DFT-r2SCAN gives Cu2 Se3 Ti1 in C2/m a mean phonon frequency ⟨ω⟩ for Cu atoms of 139 cm^-1, a mean phonon frequency ⟨ω⟩ for Ti atoms of 218 cm^-1 and a mean phonon frequency ⟨ω⟩ for Se atoms of 157 cm^-1.
r2SCAN+U gives CuNi3O4 in Cmmm a mean phonon frequency ⟨ω⟩ for Cu atoms of 207 cm^-1, a mean phonon frequency ⟨ω⟩ for Ni atoms of 226 cm^-1 and a mean phonon frequency ⟨ω⟩ for O atoms of 406 cm^-1.
DFT-r2SCAN predicts that α-HfW2O8 has a mean phonon frequency ⟨ω⟩ for Hf atoms of 160 cm^-1, a mean phonon frequency ⟨ω⟩ for W atoms of 208 cm^-1 and a mean phonon frequency ⟨ω⟩ for O atoms of 449 cm^-1.
DFT-r2SCAN gives theta-TaN in P-6m2 a mean phonon frequency ⟨ω⟩ for Ta atoms of 205 cm^-1 and a mean phonon frequency ⟨ω⟩ for N atoms of 559 cm^-1.
r2SCAN+rVV10 predicts that Ba2 I1 P7 in P21/m has a mean phonon frequency ⟨ω⟩ for Ba atoms of 77 cm^-1, a mean phonon frequency ⟨ω⟩ for P atoms of 281 cm^-1 and a mean phonon frequency ⟨ω⟩ for I atoms of 76 cm^-1.
r2SCAN+rVV10 predicts that Al1 P1 S4 in P-42c has a mean phonon frequency ⟨ω⟩ for Al atoms of 324 cm^-1, a mean phonon frequency ⟨ω⟩ for P atoms of 409 cm^-1 and a mean phonon frequency ⟨ω⟩ for S atoms of 253 cm^-1.
DFT-r2SCAN predicts that Chevrel-phase LaMo6S8 has a mean phonon frequency ⟨ω⟩ for La atoms of 81 cm^-1, a mean phonon frequency ⟨ω⟩ for Mo atoms of 224 cm^-1 and a mean phonon frequency ⟨ω⟩ for S atoms of 273 cm^-1.
DFT-r2SCAN gives Nb4AlC3 in P63/mmc a mean phonon frequency ⟨ω⟩ for Nb atoms of 215 cm^-1, a mean phonon frequency ⟨ω⟩ for Al atoms of 230 cm^-1 and a mean phonon frequency ⟨ω⟩ for C atoms of 592 cm^-1.
DFT-r2SCAN predicts that Gd1 P1 S1 in Pnma has a mean phonon frequency ⟨ω⟩ for Gd atoms of 112 cm^-1, a mean phonon frequency ⟨ω⟩ for P atoms of 268 cm^-1 and a mean phonon frequency ⟨ω⟩ for S atoms of 248 cm^-1.
DFT-r2SCAN predicts that Cu3 Ge1 O4 in Pmn21 has an average phonon frequency of 300 cm^-1, a Debye characteristic temperature from the first moment of the phonon spectrum of 575 K, a width of the largest phonon bandgap of 132 cm^-1, a zero-point energy (ZPE) of 55.8 meV per atom and a gravimetric heat capacity at constant volume (298 K) of 0.495 J g⁻¹ K⁻¹.
r2SCAN+rVV10 predicts that Hf1 Te3 in P21/m has a mean phonon frequency ⟨ω⟩ for Hf atoms of 111 cm^-1 and a mean phonon frequency ⟨ω⟩ for Te atoms of 106 cm^-1.
DFT-r2SCAN gives C4 K3 N4 O2 Re1 in P-1 a mean phonon frequency ⟨ω⟩ for K atoms of 113 cm^-1, a mean phonon frequency ⟨ω⟩ for Re atoms of 151 cm^-1, a mean phonon frequency ⟨ω⟩ for C atoms of 709 cm^-1, a mean phonon frequency ⟨ω⟩ for O atoms of 414 cm^-1 and a mean phonon frequency ⟨ω⟩ for N atoms of 501 cm^-1.